Simulation summary

With MS0, we obtain for the (11-20) facet of HgGeSe (P3m1, No. 156) (film 9.8 angstroms in thickness) an E_vac − E_CBM of 3.89 eV.

With PBEsol, we obtain for the (11-20) surface of SrGeTeO6 (P312) (7.6 Å film) an E_vac − E_CBM of 5.27 eV.